Computed values

monoclinic CdNb₂O₆ in C2/m was studied in HSE06, where its calculated density equals 5.442 g/cm^3, its mean nearest-neighbor separation equals 1.894 Å, its unit-cell edge length a equals 9.967 Å, its b lattice parameter equals 3.784 Å, its cell length c equals 7.057 Å and its β angle of the conventional unit cell equals 115.3 deg. As measured, CdNb2O6 (Pbcn) has a density of 5.93 g/cm³ (single crystal, 290 K).
SrAuAs in P63/mmc was studied in r²SCAN, where its calculated density equals 8.017 g/cm^3, its mean nearest-neighbor separation equals 2.847 Å, its unit-cell edge length a equals 4.488 Å, its cell length c equals 8.535 Å and its ⟨d⟩ from the Au site to its 3 NNs equals 2.591 Å.